{"compound": "NbNiB", "space_group": "Cmcm", "system": "r2SCAN structure, axes c < a < b", "method": "HSE06 + Boltzmann transport with a constant mean free path", "remark": "the same calculation in r2SCAN missed its lab check; the mean Hall coefficient's sign depends on the scattering that is assumed; so anisotropic that a polycrystal's value can lie far from the mean", "ordinary weak-field Hall coefficient at 295 K (negative if electron-like) (field along a) [×10⁻¹⁰ m³/C]": -1.02, "ordinary weak-field Hall coefficient at 295 K (negative if electron-like) (field along b) [×10⁻¹⁰ m³/C]": 7.62, "ordinary weak-field Hall coefficient at 295 K (negative if electron-like) (field along c) [×10⁻¹⁰ m³/C]": 1.08, "ordinary weak-field Hall coefficient at 295 K (negative if electron-like) (averaged over directions) [×10⁻¹⁰ m³/C]": 2.56}
{"compound": "gas-phase reaction Al(CH3CH(CH2)CH3)2(dmap) → AlH(CH3CH(CH2)CH3)(dmap) + CH3C(CH2)CH3", "system": "dmap: 1-dimethylamino-2-propoxide", "method": "ωB97M-V//PBE0-D3(BJ)", "remark": "this method missed its lab check on main-group barriers", "activation enthalpy at 298 K (one step) [kJ/mol]": 171.7}
{"compound": "thermal ALD of TaSi2 on Si-terminated TaSi2(10-12) from TaF5, then SiH3Cl", "system": "doses: 10 Pa for 2 s then 100 Pa for 10 s, with 5 s purges", "method": "a mean-field microkinetic model on rev-vdW-DF2 (worse than guessing on published processes)", "remark": "this model missed its lab check; some by-products' volatility is assumed; saturation is unsure, as dense layers rebuild the surface; self-limited growth", "net Si growth per cycle (200 °C) [atoms/nm²]": 9.9, "net Ta growth per cycle (200 °C) [atoms/nm²]": 5.0}
{"compound": "amorphous InGaZnO₄", "system": "Ga atom (bonded to 4 O; 3.11 Å from the defect) at an O vacancy (charge +2; the missing O was bonded to 2 In and 1 Zn; nearest metals Zn at 2.1 Å, In at 2.2 Å, In at 2.4 Å, Ga at 3.1 Å and Ga at 3.4 Å)", "method": "r2SCAN meta-GGA", "remark": "not checked against measurements; a learned potential made the glass; without the cell's charged background, about 0.2 eV higher per unit of positive charge; with the core hole its sign may differ", "initial-state Ga 1s binding-energy shift (relative to its element's mean in the defect-free film) [eV]": 0.04, "initial-state Ga 1s binding-energy shift (relative to the same atom without the defect) [eV]": 0.04}
{"compound": "bixbyite In2O3", "space_group": "Ia-3", "system": "Ti on In's site next to interstitial O, charge 0, spin 1/2, on the In site with 6 O at a mean 2.19 Å, about C1 symmetry, nucleus: In with 6 O at 2.13 to 2.25 Å, 3.03 Å from the atom with the most spin", "method": "PBEsol on HSE06 geometries", "remark": "this charge is never the stable one", "quadrupole coupling eQVzz/h of ¹¹⁵In [MHz]": 134, "net spin on the atom (in its Voronoi cell) [electrons]": -0.002}
{"compound": "single B-for-Ti substitution 4.2 Å deep in the Si-terminated C49-TiSi₂(021) slab", "system": "axes a < c < b, B relaxes off the site", "method": "RPBE on rescaled rev-vdW-DF2 geometries", "remark": "the same calculation in rev-vdW-DF2 missed its lab check on pure metals; the real surface would probably be partly covered by its own adatoms; metastable, as a structure with a displaced host atom lies lower", "substitution energy (B taken from gaseous BH3 minus 3/2 H2, Ti returned to solid Ti) [eV]": 3.46}
{"compound": "solid W(C3H6N2)(CO)5 (C3H6N2 has SMILES [C-]1=[NH+]CCN1)", "system": "crystal of discrete molecules packed in P-1, 2 f.u. in the primitive cell", "method": "r2SCAN-D4//rev-vdW-DF2", "remark": "the same calculation in rev-vdW-DF2 missed its lab check on differences between like compounds; melting and decomposition are ignored; this method overstates metal-organics' vapor pressures, on average over tenfold; a very soft mode may overstate the entropy and pressure", "log10 of the vapor pressure in Pa (25 °C)": -2.5, "log10 of the vapor pressure in Pa (75 °C)": 0.4, "log10 of the vapor pressure in Pa (125 °C)": 2.5, "log10 of the vapor pressure in Pa (175 °C)": 4.1, "sublimation temperature at a vapor pressure of 1 Torr [K]": 388}
{"compound": "Al(CH₃)₂F on Mo(111)", "method": "detailed balance with unit sticking on RPBE//rev-vdW-DF2", "remark": "the same calculation in rev-vdW-DF2 missed its lab check on binding energies", "log10 of the desorption rate constant in s⁻¹ (200 °C)": -1.8, "log10 of the desorption rate constant in s⁻¹ (300 °C)": 1.7, "log10 of the desorption rate constant in s⁻¹ (400 °C)": 4.2}
{"compound": "amorphous HfO2 with 6.7 OH per nm²", "system": "reaction O-H* + HfCp(OMe)3 → O-Hf(OMe)3* + CpH (HfCp(OMe)3 = (cyclopentadienyl)trimethoxohafnium), 1.19 nm² cell", "method": "ωB97M-V//r2SCAN+rVV10", "remark": "not checked against measurements; one patch of a glass that a learned potential made", "reaction energy (from the separated reactants to the adsorbed products) [eV]": -2.16, "reaction energy (from the separated reactants to the separated products) [eV]": -1.64, "reaction energy (from the separated reactants to the separated products, with the surface annealed) [eV]": -1.81, "desorption energy of the gaseous product [eV]": 0.52}
{"compound": "iridium", "space_group": "Fm-3m, No. 225", "system": "freestanding 1.09 nm (110) film, 8 monolayers", "method": "PBEsol + non-self-consistent spin-orbit coupling on rescaled r2SCAN geometries", "remark": "a lower magnetic state may have been missed; functionals differ widely on its moments", "density of states at the Fermi level [states/(eV atom)]": 1.25}
{"compound": "H-capped silicon (100)-(2×1) surface, one H on each atom of the dimers", "system": "reaction Si-H* + Ru(EtCp)(dmpd) → Si-Ru(EtCp)* + Hdmpd (Ru(EtCp)(dmpd) = (2,4-dimethylpentadienyl)(ethylcyclopentadienyl)ruthenium), in-plane cell area 1.18 nm²", "method": "r2SCAN+rVV10", "remark": "not checked against measurements", "reaction energy (from the separated reactants to the adsorbed products) [eV]": -0.56, "reaction energy (from the separated reactants to the separated products) [eV]": 1.14, "desorption energy of the gaseous product [eV]": 1.70}
{"compound": "amorphous InGaZnO_x (In/Ga/Zn molar ratio 2/1/2)", "system": "O atom (bonded to 1 In, 1 Ga and 2 Zn at 1.83 to 2.25 Å), pristine, quenched model 3", "method": "r2SCAN with semicore states", "remark": "such values missed their lab check; a learned potential made the glass", "quadrupole coupling C_Q of ¹⁷O [MHz]": -2.52}
{"compound": "bare TiN(100) slab", "system": "reaction Mo(NtBu)2(NMe2)2 → Mo(NtBu)2(NMe2)* + NMe2* (Mo(NtBu)2(NMe2)2 = bis(tert-butylimido)bis(dimethylamido)molybdenum) at a full inhibitor layer of butylphosphonic acid (bound by BuPO3H2 → PC4H10O3* + ½ H2; 5.6 per nm²), less one molecule per cell,, supercell area 1.78 nm², p_gas = 10 Pa", "method": "transition-state theory on optB88-vdW//r2SCAN+rVV10", "remark": "not checked against measurements; from a constrained structure, not a true saddle; the final products' energy is unknown; with estimated vibrations", "log10 of the net rate per site in s⁻¹, ignoring competing reactions (150 °C)": -82.2, "log10 of the net rate per site in s⁻¹, ignoring competing reactions (250 °C)": -67.9, "log10 of the net rate per site in s⁻¹, ignoring competing reactions (350 °C)": -58.2}
{"compound": "gaseous MoCl4Br⁻", "system": "triplet, anion of: bromotetrachloromolybdenum", "method": "PBE0-D3(BJ)//ωB97X-D3(BJ)", "remark": "the singlet is spin-contaminated, so the true gap is probably about twice this", "electronic energy of the singlet relative to the triplet [eV]": 0.35}
{"compound": "amorphous In-Ga-Zn oxide (In:Ga:Zn = 1:1:4)", "system": "Zn atom (bonded to 3 O; to 4 O without the defect; 1.78 Å from the defect) at an O vacancy (charge 0; the missing O was bonded to 4 Zn; nearest metals Zn at 1.5 Å, Zn at 1.8 Å, Zn at 1.9 Å, Zn at 2.8 Å and Zn at 3.3 Å)", "method": "r2SCAN meta-GGA", "remark": "not checked against measurements; a learned potential made the glass; with the core hole its sign may differ", "initial-state Zn 1s binding-energy shift (relative to its element's mean in the defect-free film) [eV]": 0.84, "initial-state Zn 1s binding-energy shift (relative to the same atom without the defect) [eV]": 1.02}
{"compound": "gas-phase reaction BMe2(acac) → BMe2 + acac", "system": "acac: acetylacetonato", "method": "ωB97M(2)//PBE0-D3(BJ)", "remark": "not checked against measurements", "bond dissociation enthalpy at 298 K [kJ/mol]": 555.9}
{"compound": "gaseous InH2(NMe2)", "system": "name: (dimethylamido)dihydridoindium", "method": "ωB97X-D3(BJ)", "In-H distance (center to ligand) [Å]": 1.709, "In-N distance [Å]": 2.008, "H-In-H angle [degrees]": 130, "H-In-N angle [degrees]": 115}
{"compound": "ZrO₂ in the tetragonal P42/nmc phase with 6.25% germanium substitution on the cation sublattice", "system": "epitaxial constraint: polar phase (001), biaxial strain -3%, orientation of lowest energy for this phase, 1 SQS, Zr₃₀Ge₂O₆₄", "method": "DFT-LDA", "remark": "the same calculation in r2SCAN+rVV10 missed its lab check", "mean static permittivity (at fixed strain)": 33.9, "static permittivity normal to the film (at fixed strain, with its fourfold axis along the film's normal)": 19.5, "lowest principal static permittivity (at fixed strain)": 19.5, "middle principal static permittivity (at fixed strain)": 36.9, "highest principal static permittivity (at fixed strain)": 45.3}
{"compound": "gaseous VBr3", "system": "name: vanadium tribromide", "method": "PBE0-D3(BJ)//ωB97X-D3(BJ)", "remark": "not checked against measurements", "vertical ionization energy [eV]": 9.12, "adiabatic ionization energy [eV]": 8.93, "vertical electron affinity [eV]": 2.69, "adiabatic electron affinity [eV]": 3.10, "anion vertical detachment energy [eV]": 3.54}
{"compound": "gaseous FeO(OH)2⁺", "system": "quartet, cation of: dihydroxooxoiron", "method": "ωB97X-D3(BJ)", "remark": "a ground state's spin is unsure", "shortest Fe-O distance (center to ligand) [Å]": 1.601, "longest Fe-O distance (center to ligand) [Å]": 1.688, "smallest O-Fe-O angle [degrees]": 115, "largest O-Fe-O angle [degrees]": 131}
{"compound": "loss of one H atom from adsorbed AlH(CH₃)Br to the surface, forming Al(CH₃)Br* and H*, on Al-terminated Al₃Ta(110)", "method": "rev-vdW-DF2", "remark": "this method puts whole depositions too far uphill", "reaction energy (each species adsorbed separately) [eV]": 0.64}
{"compound": "a 6-atom Mo cluster on α-cristobalite SiO2(101) with 4.9 Si-H per nm²", "system": "lowest form found, unreacted with the surface", "method": "DFT (PBEsol)", "remark": "the same calculation in r2SCAN+rVV10 missed its lab check; rests on an intact structure that is metastable against reacting with the surface", "binding energy per atom against isolated adatoms (positive if bound) [eV]": 3.87, "energy to detach one atom as an isolated adatom [eV]": 4.34, "energy per atom relative to the bulk metal [eV]": 3.13, "binding energy per atom against free atoms (positive if bound) [eV]": 3.99, "energy to split into adsorbed clusters of 4 and 2 atoms [eV]": 4.93}
{"compound": "w-Al₀.₆₇Sc₀.₃₃N:In with In at 12.5% of cation sites", "system": "σ = 0, Al₂₆Sc₁₆In₆N₄₈ SQS (one configuration), homogeneous P reversal, wurtzite → h-BN-like → inverted wurtzite", "method": "HSE06 on r2SCAN+rVV10 geometries", "remark": "not checked against measurements", "switching barrier [meV per formula unit]": 113.1}
{"compound": "reaction Ru(CH2CHCHCH2)(PhEt)(g) → Ru(s) + PhEt(g) + CH2CHCHCH2(g)", "system": "PhEt: ethylbenzene", "method": "r2SCAN+rVV10//rev-vdW-DF2", "remark": "this method missed its lab check, putting depositions too far uphill", "electronic reaction energy [eV]": -0.69, "reaction free energy with each gas at 1 bar (200 °C) [eV]": -1.65, "reaction free energy with each gas at 1 bar (300 °C) [eV]": -1.85, "reaction free energy with each gas at 1 bar (400 °C) [eV]": -2.04}